DFT results

- stishovite (SiO2) (P42/mnm, no. 136), -3.6% strain along [110], no Poisson relaxation: AM05 harmonic average of the effective mass of holes over crystal directions 1.157 m_e
- InAlN2 (P3m1, no. 156): GLLB-SC harmonic average of the effective mass of holes over crystal directions 0.549 m_e
- cubic BAs (F-43m, no. 216), biaxially strained by +1.6% in the (111) plane: PBE harmonic average of the effective mass of holes over crystal directions 0.232 m_e
- Mg2ZnO3 (I4/mmm, no. 139), biaxially strained by +1.5% in the (001) plane: MS2 harmonic average of the effective mass of holes over crystal directions 0.862 m_e
- half-Heusler HfPtGe (F-43m, no. 216), uniaxial [001] strain of +0.8%: PBEsol harmonic average of the effective mass of holes over crystal directions 0.310 m_e, Voigt–Reuss–Hill shear modulus 65.45 GPa, VRH Young's modulus 173.2 GPa, energy relative to the unstrained structure 0.396 meV per atom, uniaxial stress (tension positive) 1.034 GPa, ν (Hill average) 0.323
- β-Li3Sb: PBEsol harmonic average of the effective mass of holes over crystal directions 0.279 m_e, Voigt–Reuss–Hill shear modulus 27.78 GPa, VRH Young's modulus 65.50 GPa, c11 48.77 GPa, c12 26.60 GPa
- rutile SnO2 (P42/mnm), -1.5% biaxial strain in the (001) plane, other dimensions held: PBE harmonic average of the effective mass of holes over crystal directions 1.443 m_e
- AlBPSb (P3m1), at 9 GPa: PBEsol+D3(BJ) harmonic average of the effective mass of holes over crystal directions 0.305 m_e
- ZrPtGe (F-43m, no. 216): PBEsol harmonic average of the effective mass of holes over crystal directions 0.391 m_e, Voigt–Reuss–Hill shear modulus 64.80 GPa, VRH Young's modulus 171.2 GPa, c11 224.0 GPa, c12 127.0 GPa
- cubic perovskite CsCdF3 (Pm-3m), +1% biaxial strain in the (001) plane: PBEsol (remark: doubtful) harmonic average of the effective mass of holes over crystal directions 0.947 m_e
- MgZnO2 (P-6m2, no. 187), biaxially strained by -2% in the (0001) plane: optB88-vdW harmonic average of the effective mass of holes over crystal directions 1.024 m_e, energy relative to the unstrained structure 8.572 meV per atom, direction-averaged in-plane stress σ_ip (positive for tension) -5.936 GPa
- zincblende ZnSe (F-43m, no. 216): revPBE harmonic average of the effective mass of holes over crystal directions 0.243 m_e; vs lab value: hole mass = 0.6 m_e (zincblende, 300 K)